DFT results

r2SCAN meta-GGA predicts that Hf on the Si site near the interface of HfO2 on Si(001) (1.3 Å into the Si from interface 2, the lower (001) face of Si against HfO2, at a site bonded to 4 Si) (remark: one site in one model; includes a wider rearrangement of the stack; not converged with the cell's size; its depth differs with its charge) has a trap energy ET − EV for the +2/0 transition, referenced to the Si valence band of 0.32 eV. HSE06 hybrid DFT predicts that W on Si's site near the interface of SiO2 on Si(001) (model 3) (layer: amorphous SiO2, distance from interface 2: 1.4 Å, bonded atoms: 4 O) (remark: one site in one model; this method missed its lab check) has a trap energy ET − EV for the +1/0 transition, referenced to the Si valence band of 0.25 eV, an EC − Et (+1/0, Si) of 0.88 eV, an ε(+1/0) − E_VBM, a-SiO2 of 4.31 eV and a thermodynamic transition level (+1/0), energy below the conduction band minimum of amorphous SiO2 of 3.16 eV.